1. rhombohedral silver indium selenide [R3̄m], substitutional vanadium impurity at the Ag site, on 1 of 7 sublattice sites: GGA-PBEsol (remark: doubtful: the moment doesn't fit the electron count, so bands are partly filled on this k-mesh) DOS within ~0.4 eV of EF 0.294 states/eV per atom, near-EF spin polarization 34.43 %, net magnetic moment of the simulation cell (spin only) 2.391 μB, maximum site-projected spin moment 2.173 μB
2. delafossite silver indium oxide [R3̄m], substitutional Fe impurity at the In site (Fe_{In}), on 1 of 7 sublattice sites: HSE (remark: doubtful: the run may have ended in a false, metastable or unconverged electronic or spin state) calculated largest energy gap near the Fermi level 1.708 eV, calculated HOMO-LUMO gap 1.708 eV, net magnetic moment of the simulation cell (spin only) 1 μB, maximum site-projected spin moment 1.026 μB [lab value: undoped AgInO2 (α, delafossite, R-3m): band gap = 1.92 eV]
3. Mg4Y5Ag [P4/mmm], Hf substituting for Y (site 3 of 3), 1 in 20: r²SCAN DOS within ~0.4 eV of EF 0.940 states/eV per atom
4. triclinic Ca₅Pd₂ [P1̄], substitutional Zr impurity at the Ca site (Zr_{Ca}) (4-fold site), on 1 of 20 sublattice sites: MS-PBEl (remark: doubtful: it includes the strain energy of another functional's geometry) energy of substitution 0.7 eV
5. tetragonal SrGeN₂ [I4̄2d]: PET-OMat-S (machine-learned potential) minimum optical phonon frequency ω_min at the Γ point (imaginary modes negative) 111.9 1/cm
6. tetragonal MgAlFe₂Ni₄C₂ [I4/mmm]: rev-vdW-DF2 calculated band gap Eg 0.0 eV
7. cubic CrAl₇ [Fm3̄m]: r²SCAN DOS within ~0.4 eV of EF 0.398 states/eV per atom, near-EF spin polarization 6.54 %, maximum site-projected spin moment 3.390 μB
8. orthorhombic molybdenum diphosphide [Cmc2₁], substitutional Au impurity at the Mo site (Au_{Mo}), on 1 of 12 sublattice sites: r²SCAN energy of substitution 4.1 eV